DFT results

crystal & space group & system & theory & remark & result \\
\hline
beryllium & P63/mmc, #194 & extrinsic (extra-plane) stacking fault on (0001) & PBEsol on r²SCAN geometries & not checked against measurements & fault energy per unit area 785 mJ/m² \\
amorphous InGaZnO4 (cooled at 3 K/ps) & - & O atom (neighbours Ga at 1.81 Å (which has 4 O), Zn at 2.01 Å (4 O), In at 2.13 Å (5 O); 2.88 Å from the defect) at an O vacancy (charge 0; the missing O was bonded to 1 In and 2 Ga; nearest metals Ga at 1.5 Å, Ga at 1.7 Å, In at 2.4 Å, In at 3.2 Å and Ga at 3.6 Å) & r2SCAN meta-GGA & not checked against measurements; a learned potential made the glass; with the core hole its sign may differ & initial-state O 1s core-level shift (CLS) from the mean O binding energy in the defect-free film -0.09 eV; initial-state ΔBE(O 1s) vs. the same atom without the defect 0.24 eV \\
bare Nb(110) & - & etch step ClF3(g) → Cl (on 3 Nb) + 3 F (each on 3 Nb) (ClF3 breaking its Cl-F bond), 1.23 nm² cell & rev-vdW-DF2//r²SCAN+rVV10 & not checked against measurements & reaction energy referenced to the separated reactants -14.69 eV \\
the reaction Ti(CH3)2Cp2(g) + 17/2 [AlH(CH3)2]2(g) → Al3Ti(s) + 2 AlCp(g) + 12 Al(CH3)3(g) + 17/2 H2(g) & - & - & ωB97M(2) with measured sublimation enthalpies and rev-vdW-DF2's formation energy of the solid & the same calculation in ωB97M-V missed its lab check & ΔH_rxn(298 K) 6.80 eV \\
gas-phase dissociative ionization e⁻ + GaCl(NEtMe) → Ga(NEtMe) + Cl⁺ + 2 e⁻ & - & - & B2GP-PLYP-D3(BJ)//ωB97X-D3(BJ) & not checked against measurements & thermochemical onset at 0 K 15.35 eV \\
CN* on Si-terminated CoSi2(111) precovered with 16.1 Si*/nm² & - & periodic surface cell of 1.12 square nanometres & rev-vdW-DF2 & - & d_min(C–Si), adsorbate C to surface Si 1.84 Å; r(C–N) within the adsorbate 1.17 Å \\
m-hafnium oxide & - & substitutional Zr on the Hf site, charge state 0, defect concentration 1×10²⁰ cm⁻³, orientational average & PBEsol (partly with r²SCAN force constants) + T-matrix and Boltzmann transport & the same calculation in r2SCAN missed its lab check; the host's anharmonic force constants fit less well than usual & phonon heat conductivity at a temperature of 200 K 20.7 W/mK; phonon heat conductivity at a temperature of 400 K 9.29 W/mK; phonon heat conductivity at a temperature of 600 K 6.21 W/mK \\
first transition state in the aqueous cleavage of the Si-O bond of Si(OH)2F-OSi(OH)3 (a cluster model of SiO2) by HF with acetic acid & - & 3 further explicit waters, etchant at 1 mol/L, its parts already together, associative path; at this point: Si-F forms & ωB97M-V/SMD//B3LYP-D4 & - & Si(central)–O(leaving) Wiberg index 0.69; central Si atomic charge (IAO) 1.97 e; leaving O atom charge (IAO) -1.02 e; Si-F Wiberg bond order (forming bond) 0.20 \\
substitutional Ru at a top-layer Si site of the Si-terminated NiSi2(111) surface & - & off-site relaxation of Ru & rev-vdW-DF2 & - & Ru height above the topmost atoms of the clean surface -2.28 Å; deviation of the ruthenium atom from the regular lattice position 2.28 Å; nearest Ru–Si separation 2.41 Å; nearest Ru–Ni separation 2.71 Å; Bader effective charge of Ru -0.66 e; max. host atom displacement 0.21 Å \\
Na adatom on free-standing O-doped 1H-MoS2 monolayer (one upper-face S replaced by O) & - & adsorption geometry, approach from the underside & r²SCAN+rVV10 & this method missed its lab check & height relative to the layer mid-plane (negative below) -3.61 Å \\
wurtzite ZnO & P63mc & vacancy of O next to a vacancy of O, charge +1, spin 1/2, about C1 symmetry, nucleus: O with 4 Zn at 1.93 to 2.00 Å, 3.8 Å from the atom with the most spin & HSE06 hybrid DFT & this charge is never the stable one & ¹⁷O hyperfine coupling (Axx + Ayy + Azz)/3 -18.1 MHz; ¹⁷O anisotropic hfi parameter (A∥ − a)/2 -3.53 MHz; CQ(¹⁷O) -0.84 MHz; electric field gradient asymmetry parameter 0.26; spin-up minus spin-down electron count in the atom's Voronoi cell 0.024 electrons; s-projected spin magnetization within the atom's PAW sphere 0.002 electrons \\
decomposition of adsorbed Ir(acac)3 to adsorbed Ir(acac)2 and adsorbed acetylacetonate on the iridium (111) surface precovered with 5.0 oxygen atoms per square nanometer & - & 1.61 nm² cell, acac: acetylacetonate & RPBE//rev-vdW-DF2 & the clean surface was searched harder than the layer; DFT didn't follow the whole path; the clean surface's value is doubtful & ETS(covered) − ETS(clean), both relative to the gas phase 0.26 eV \\
(101)-oriented α-cristobalite SiO2 with a single-silanol surface concentration of 4.9 × 10¹⁴ cm⁻² & - & Hf atom (in H3HfO3; bonded to 3 O, and to 2 O of the surface) of the adsorbed product of the step O-HfCl(OH)2* + H2O → O-Hf(OH)3* + HCl (earlier: HfCl4 binds at O-H and loses Cl as HCl, then H2O replaces the grafted group's Cl with OH, releasing HCl (twice)), adsorbate coverage of 0.61 per nm² & PBEsol ΔSCF on r²SCAN+rVV10 geometries & not checked against measurements; the product may have lower forms; less sure for a transition metal in a compound & Hf 4f7/2 CLS relative to Hf coordinated to 4 Cl in an isolated HfCl4 molecule -1.36 eV \\
gas-phase dissociative electron attachment e⁻ + SiHMe(OEt) → SiMe(OEt) + H⁻ & - & - & B2GP-PLYP-D3(BJ)//ωB97X-D3(BJ) & not checked against measurements & thermochemical onset at 0 K 1.75 eV \\
amorphous multicomponent oxide with In, Ga and Zn cations in a mole ratio of 2:1:1 & - & O atom (bonded to 3 In at 2.09 to 2.14 Å), quenched sample no. 6, free of defects & LAK on r²SCAN geometries & such values missed their lab check; a learned potential made the glass & C_Q(¹⁷O) 3.52 MHz \\
TiO2 in the rutile structure with Al on 2 of the Ti sites and 1 O site left vacant in 16 formula units & - & lowest arrangement found, (110) film at -2% biaxial strain, space group Fmm2, the ideal rutile cell's axes a ≤ b, single domain at 0 K and fixed strain & r²SCAN+rVV10 with PBEsol's Born charges and ε∞ & this method missed its lab check; the rutile cell can't hold a distortion that may lower it; for one orientation of the dopants; the cell is polar, so this may be a frozen ferroelectric's response; undoped rutile TiO2 comes out much too soft & smallest principal value of the zero-frequency dielectric tensor 34.0; middle principal value of the diagonalised static permittivity tensor 45.2; ε_static (largest eigenvalue) 107 \\
Pt5InAs & P4/mmm, #123 & r²SCAN geometry & r²SCAN with spin–orbit coupling & - & average carrier speed at the Fermi level 7.21 ×10⁵ m/s \\
Si(nPr)(OMe)3 adsorbed on bare Cu(111) & - & not dissociated, surface concentration 0.67E14 cm-2 & r²SCAN+rVV10 & - & d_min(O_ads-Cu_surf) 2.24 Å; largest Si-O bond length change upon adsorption 0.027 Å; largest C-O bond length change upon adsorption 0.024 Å \\
Pt-rich antiphase boundary on (1 1 1) with displacement vector 1/2[1 0 0] in fluorite PtAl2 & - & - & LAK + Landauer transport & the same calculation in r2SCAN missed its lab check on pure metals' clean boundaries & areal resistance 0.862 fΩ m²; ⟨R⟩, average electron reflection probability 44.4 %; Landauer conductance per unit area 0.5149 ×10¹⁵ S/m² \\
reaction HBr + In(OH)2(SbH2)(H2O) → InBr(OH)2(H2O) + SbH3 in aqueous solution & - & undissociated species, c = 1 mol/L, pure H2O as implicit solvent only & ωB97M-V/C-PCM//B3LYP-D4 & checked against only a few measurements & ΔG at 25 °C -48.5 kJ mol⁻¹ \\
1H-WSe2 monolayer, free-standing, with two side-by-side Se vacancies in the upper Se plane and one Co atom & - & relaxed adsorption geometry, approach from above, periodic sheet of 79 atoms & HSE06+rVV10 on r²SCAN+rVV10 geometries & - & ε_HOMO relative to E_vac on the atom's side -5.38 eV; E_LUMO − E_vac (atom side) -4.07 eV \\
unsupported (-111) nanosheet comprising 5 cationic layers of m-ZrO2 (P21/c) & - & each face losing 1 O per 44 Å² and gaining 2 F for every O lost & one-shot HSE06 on r²SCAN+rVV10 orbitals and geometries & not checked against measurements & surface formation energy (mean of both faces, relative to the crystal and free HF and H2O at 0 K) 0.26 J/m²; energy with respect to the bulk monoclinic (P21/c) phase and isolated HF and H2O molecules at 0 K 72.5 meV per cation; energy of the exchange reaction between the bare film and HF, evolving H2O, per O replaced by 2 F (negative if exothermic) -2.166 eV; ionisation energy change ΔIE from the bare film (bulk band-edge reference, two-face average) 0.18 eV \\
4H-silicon carbide & - & N-P pair (N_i–P_C), 4H polytype, charge 0, C1 symmetry, local vibrational mode: the 2nd highest of 2 found about its light atoms & HSE06 at r²SCAN's lattice & may lie within the host's longitudinal optical band & harmonic wavenumber ν̃ 995 cm-1 \\
an isolated pair of neutral Ti and Mo atoms & - & lowest electronic state found, relative to the separate atoms & scalar-relativistic ωB97M-V & not checked against measurements & interatomic potential energy U(r) at r = 0.6 Å 895.4 eV; interatomic potential energy U(r) at r = 0.7 Å 523.9 eV; interatomic potential energy U(r) at r = 0.8 Å 299.7 eV; interatomic potential energy U(r) at r = 0.9 Å 173.3 eV; interatomic potential energy U(r) at r = 1 Å 101.9 eV; interatomic potential energy U(r) at r = 1.1 Å 60.09 eV \\